Calculated properties

1. (0001)-oriented β-Si₃N₄ surface exposing 6.0 Si-H sites/nm² and 6.0 NH sites/nm², MoF6 adsorbed, A = 1.50 nm² per cell: r2SCAN+rVV10 (remark: not checked against measurements; includes a rearrangement of the surface; the adsorbed molecule has a nearly broken bond) molecular adsorption energy, E(surface + molecule) − E(surface) − E(molecule) -1.89 eV
2. H-passivated Ge(100)-2×1 with each dimer atom bonded to one H, reaction Ge-H* + MoF6 → Ge-MoF5* + HF, lateral cell area 1.28 nm², under 10 Pa of gas: transition-state theory on HSE06-D3(BJ)//r2SCAN+rVV10 (remark: r2SCAN+rVV10 missed its lab check on sticking probabilities; an electron probably moves on adsorption; its electronic state is in doubt; the path was followed in a higher electronic state; with estimated vibrations) log10 of the net rate per site in s⁻¹ at 150 °C, ignoring competing reactions -10.1, log10 of the net rate per site in s⁻¹ at 250 °C, ignoring competing reactions -8.1, log10 of the net rate per site in s⁻¹ at 350 °C, ignoring competing reactions -6.7, log10 of the net rate per site in s⁻¹ at 450 °C, ignoring competing reactions -5.7
3. clean Ru(0001), tris(tert-butoxy)(hydroxy)silane adsorbed on a full inhibitor layer of butanethiol (bound by BuSH → C4H9S* + ½ H2; 5.7 per nm²), A = 1.57 nm² per cell: optB88-vdW//r2SCAN+rVV10 (remark: not checked against measurements) molecular adsorption energy, E(surface + molecule) − E(surface) − E(molecule) -0.97 eV
4. a-HfO₂ slab with 6.7 surface OH per nm², H2O adsorbed on a full inhibitor layer of isopropanol (bound by iPrOH + OH* → C3H7O* + H2O; 5.0 per nm²), A = 1.19 nm² per cell: transition-state theory on r2SCAN+rVV10 (remark: this method missed its lab check on layers' densities and losses; one patch of a glass that a learned potential made) Ea(molecular desorption, 250 °C) in the Arrhenius rate law 0.71 eV, log10 of the pre-exponential factor for molecular desorption in s⁻¹ at 250 °C 16.6, log10 of the first-order rate constant for molecular desorption in s⁻¹ at 150 °C 8.1, log10 of the first-order rate constant for molecular desorption in s⁻¹ at 250 °C 9.8, log10 of the first-order rate constant for molecular desorption in s⁻¹ at 350 °C 10.9, log10 of the first-order rate constant for molecular desorption in s⁻¹ at 450 °C 11.6
5. clean W(110), reaction SiH2(NEt2)2 → SiH2(NEt2)* + NEt2* (SiH2(NEt2)2 = bis(diethylamino)silane) at a full inhibitor layer of butanethiol (bound by BuSH → C4H9S* + ½ H2; 6.1 per nm²), A = 1.48 nm² per cell: r2SCAN+rVV10 (remark: not checked against measurements; from a constrained structure, not a true saddle; the inhibitors move aside, over an unknown barrier) transition-state energy referenced to the reactants at infinite separation 8.11 eV, reaction barrier from the adsorbed state 8.58 eV, change in transition-state energy due to the inhibitor (inhibited − uninhibited, most favorable site on each) 11.76 eV
6. clean Cu(111), reaction RuO4 → RuO4* (between the inhibitors) at a full inhibitor layer of octylphosphonic acid (bound by OctPO3H2 → PC8H18O3* + ½ H2; 5.4 per nm²), less one molecule per cell,, lateral cell area 1.48 nm², under 10 Pa of gas: transition-state theory on r2SCAN+rVV10 (remark: not checked against measurements; from a constrained structure, not a true saddle; the inhibitors move aside, over an unknown barrier; the reference layer relaxed to a lower form; the top may be a constrained point on the way into the layer; with estimated vibrations) log₁₀ of the Arrhenius prefactor for the surface reaction starting from the adsorbed state, in s⁻¹, at 250 °C 12.1, log10 k_fwd (k_fwd in s⁻¹, adsorbed reactant) at 250 °C 8.6
7. amorphous SiO2 with 4.1 OH per nm², reaction [C2H3O2]* + CoCp(CO)2 → [C2H3O2]Co(C5H5)(CO)* + CO (CoCp(CO)2 = dicarbonyl(cyclopentadienyl)cobalt) at a full inhibitor layer of acetic acid (bound by AcOH + OH* → C2H3O2* + H2O; 3.4 per nm²), less one molecule per cell,, 1.45 nm² cell, gas at 10 Pa: transition-state theory on r2SCAN+rVV10 (remark: not checked against measurements; a structure isn't fully relaxed; an unconfirmed saddle; one patch of a glass that a learned potential made; the slab has a lower form; with estimated vibrations) log10 of the net rate per site in s⁻¹ at 150 °C, ignoring competing reactions -15.1, log10 of the net rate per site in s⁻¹ at 250 °C, ignoring competing reactions -12.3, log10 of the net rate per site in s⁻¹ at 350 °C, ignoring competing reactions -10.4
8. Si(110) slab with one H adsorbed on each Si atom of the top layer, reaction Ru(tmm)(CO)3 → Ru(tmm)(CO)2* + CO (Ru(tmm)(CO)3 = tricarbonyl(trimethylenemethane)ruthenium), lateral cell area 1.25 nm², under 10 Pa of gas: transition-state theory on ωB97M-V//r2SCAN+rVV10 (remark: r2SCAN+rVV10 missed its lab check on sticking probabilities) Arrhenius activation energy referenced to the adsorbed state at 250 °C 1.67 eV, log10 k_fwd (k_fwd in s⁻¹, adsorbed reactant) at 250 °C -2.9, log10 of the reverse rate constant in s⁻¹ at 250 °C 1.7, log10 of the reactive sticking probability at 250 °C -16.5
9. native-oxide model for ruthenium consisting of a disordered RuO₂ layer on Ru(0001) with 3.8 OH per square nanometre, reaction Ru(tmm)(CO)3 → Ru(tmm)(CO)2* + CO (Ru(tmm)(CO)3 = tricarbonyl(trimethylenemethane)ruthenium) at a full inhibitor layer of acetylacetone (enol) (bound by Hacac + OH* → C5H7O2* + H2O; 2.5 per nm²), A = 1.57 nm² per cell: rev-vdW-DF2//r2SCAN+rVV10 (remark: not checked against measurements; from a constrained structure, not a true saddle; its electronic state is in doubt; one patch of a glass that a learned potential made; the constraint may raise the top; the true top may be higher) transition-state energy referenced to the reactants at infinite separation 0.97 eV, reaction barrier from the adsorbed state 1.80 eV, change in transition-state energy due to the inhibitor (inhibited − uninhibited, most favorable site on each) 0.39 eV
10. pristine (100) surface of TiN, reaction [C6H5O3P]H* + MoCl5 → [C6H5O3P]MoCl4* + HCl at a full inhibitor layer of phenylphosphonic acid (bound by PhPO3H2 → PC6H6O3* + ½ H2; 4.5 per nm²), A = 1.78 nm² per cell: optB88-vdW//r2SCAN+rVV10 (remark: not checked against measurements; from a constrained structure, not a true saddle) transition-state energy referenced to the reactants at infinite separation 1.81 eV
11. hydroxylated monoclinic ZrO2(-111), with 4.5 bridging OH per nm², carrying the product of O-H* + Mo(MeCp)(CO)2(NO) → O-Mo(CO)2(NO)* + MeCpH, reaction Mo(CO)2(NO)* + H2 → MoH(CO)2(NO)* + H* (with that H on an atom that held the fragment), lateral cell area 1.33 nm², under 10 Pa of gas: transition-state theory on optB88-vdW//r2SCAN+rVV10 (remark: not checked against measurements; the reference surface relaxed to a lower form) Arrhenius activation energy referenced to the adsorbed state at 250 °C 0.58 eV, log10 k_fwd (k_fwd in s⁻¹, adsorbed reactant) at 250 °C 3.8, log10 of the reverse rate constant in s⁻¹ at 250 °C 1.9, log10(forward TOF / s⁻¹) at 250 °C, without the back reaction -3.1
12. clean Co(0001), dicarbonyl(cyclopentadienyl)cobalt adsorbed on a full inhibitor layer of butanethiol (bound by BuSH → C4H9S* + ½ H2; 6.1 per nm²), A = 1.47 nm² per cell: optB88-vdW//r2SCAN+rVV10 (remark: not checked against measurements) molecular adsorption energy, E(surface + molecule) − E(surface) − E(molecule) -0.46 eV
13. clean Mo(110), reaction [C3H4F3S]* + MoO2Cl2 → Cl* + [C3H4F3S]MoO2Cl at a full inhibitor layer of CF3C2H4SH (bound by CF3C2H4SH → C3H4SF3* + ½ H2; 5.9 per nm²), lateral cell area 1.54 nm², under 10 Pa of gas: transition-state theory on optB88-vdW//r2SCAN+rVV10 (remark: not checked against measurements; from a constrained structure, not a true saddle; its electronic state is in doubt; the top may be a constrained point on the way into the layer; with estimated vibrations) log10 of the net rate per site in s⁻¹ at 250 °C, ignoring competing reactions -33.3, log10 of the net rate per site in s⁻¹ at 400 °C, ignoring competing reactions -26.1, log10 of the net rate per site in s⁻¹ at 550 °C, ignoring competing reactions -21.4
14. a-Al₂O₃ slab with 7.2 surface OH per nm², reaction Si2H6 → SiH2(SiH3)* + H* (with one of the surface's OH pulled off it and onto the Si, so that the unit has no bond to the surface), lateral cell area 1.11 nm², under 10 Pa of gas: transition-state theory on rev-vdW-DF2//r2SCAN+rVV10 (remark: this method missed its lab check on sticking probabilities; a lower path may exist; a product has no bond to the surface, and might desorb; includes a surface proton's move; one patch of a glass that a learned potential made; the product can fall back, so it assumes a further step that takes 1 s; the saddle may be that of another motion; the slab has a lower form; with estimated vibrations) log10 of the net rate per site in s⁻¹ at 150 °C, ignoring competing reactions -10.8, log10 of the net rate per site in s⁻¹ at 250 °C, ignoring competing reactions -11.2, log10 of the net rate per site in s⁻¹ at 350 °C, ignoring competing reactions -11.5, log10 of the net rate per site in s⁻¹ at 450 °C, ignoring competing reactions -11.8
15. amorphous MoO3 with 4.1 OH per nm² (a model of molybdenum's native oxide), reaction Mo(C6H6)2 → Mo(C6H6)* + C6H6, 1.46 nm² cell: optB88-vdW//r2SCAN+rVV10 (remark: not checked against measurements; a structure isn't fully relaxed; one patch of a glass that a learned potential made; other bonds change too) reaction energy from the separated reactants to the separated products -1.40 eV